First-principles data

B2 ScCu (Pm-3m) by r²SCAN → bulk modulus K 96 GPa